Calculated properties

At the MACE-MPA-0 (machine-learned potential) level, Li4Rh2HgPb [R3m] shows a formation energy of -0.27 eV atom⁻¹.
According to MACE-MPA-0 (machine-learned potential), Ge2Si [I4/mmm] (remark: doubtful: it includes the strain energy of another functional's geometry) has a formation energy of 0.43 eV atom⁻¹.
According to GGA-PBE, AlVC₂ [R3m] has a formation energy of 0.10 eV atom⁻¹.
According to LDA, ordered HgSe₀.₇₅Te₀.₂₅ [P3m1] has a formation energy of -0.17 eV atom⁻¹.